Simulation summary

At the r²SCAN level, SnGe (Amm2, No. 38) shows a lattice constant a of 5.544 angstrom, a b of 10.66 angstrom, a lattice constant c of 6.278 angstrom, a mass per unit volume of 6.850 g/cm3, an average nearest-neighbor distance ⟨d$_{NN}$⟩ of 2.730 angstrom and a shortest Sn–neighbor distance in the first coordination shell of 2.760 angstrom.
According to rev-vdW-DF2, Nb2MoS2Se4 (P3m1) (-1.2% uniaxial strain along [11-20]) has a lattice constant a of 3.348 angstrom, a lattice constant c of 19.62 angstrom, a mass per unit volume of 5.817 g/cm3, an average nearest-neighbor distance ⟨d$_{NN}$⟩ of 2.537 angstrom, a shortest S–neighbor distance in the first coordination shell of 2.446 angstrom and a maximum first-shell bond length around sulfur of 2.461 angstrom.
According to r²SCAN, WNiP (P$\bar{6}$2m, No. 189) (uniaxial [0001] strain of -3.6%) has a lattice constant a of 5.868 angstrom, a lattice constant c of 3.634 angstrom, a mass per unit volume of 12.57 g/cm3, an average nearest-neighbor distance ⟨d$_{NN}$⟩ of 2.310 angstrom, a shortest W–neighbor distance in the first coordination shell of 2.422 angstrom and a maximum first-shell bond length around tungsten of 3.066 angstrom.
At the r²SCAN level, MgGa$_2$Te$_4$ (P$\bar{4}$2m, No. 111) shows a lattice constant a of 5.991 angstrom, a lattice constant c of 6.332 angstrom, a mass per unit volume of 4.925 g/cm3 and an average nearest-neighbor distance ⟨d$_{NN}$⟩ of 2.674 angstrom.